DFT results

When the reaction Zr-O-H* + ZrCl4 → Zr-O-ZrCl3* + HCl (next cycle's ligand exchange; following O-H* + ZrCl4 → O-ZrCl3* + HCl and then O-ZrCl3* + H2O → O-ZrCl2(OH)* + HCl and then O-ZrCl2(OH)* + H2O → O-ZrCl(OH)2* + HCl and then O-ZrCl(OH)2* + H2O → O-Zr(OH)3* + HCl; the grafted Zr is bonded to one O and one OH of the surface) on α-cristobalite SiO2(101) with a single-silanol density of 4.9 nm⁻² (1.63 nm² cell) is calculated with r2SCAN+rVV10, the pre-reaction HOMO level of the slab relative to E_vac is -7.67 eV, the vacuum-aligned lowest empty level of the slab before the surface reaction is -1.26 eV and the change in the supercell dipole moment along the outward surface normal from the pre-reaction surface to the TS is -0.69 e Å.
When the reaction Si-H* + SiH2Me2 → Si-SiHMe2* + H2 (ligand exchange on a hydrogen-ended surface) on H/Si(100)-(2×1) with one H at each end of every dimer (1.18 nm² cell) is calculated with r2SCAN+rVV10 (remark: its k-points omit Γ, so the gap may be too wide), the pre-reaction HOMO level of the slab relative to E_vac is -5.25 eV, the vacuum-aligned lowest empty level of the slab before the surface reaction is -3.56 eV and the highest occupied level of the slab relative to the vacuum level after the reaction and removal of any gaseous product is -4.96 eV.
When the etch step (*Ge)GeHCl2 → *GeCl + GeHCl(g) (GeHCl leaving) on hydrogen-terminated germanium (111) with one Ge-H bond per top-layer atom (1.25 nm² cell) is calculated with r2SCAN+rVV10 (remark: its k-points omit Γ, so the gap may be too wide), the E_HOMO (slab, before reaction, vs. vacuum) is -5.13 eV, the LUMO level of the slab before the etch step (E_vac = 0) is -3.64 eV, the highest occupied energy level of the slab relative to vacuum after the reaction step and removal of any gaseous product is -4.99 eV and the vacuum-aligned lowest unoccupied level of the product slab, free of gaseous products is -3.50 eV.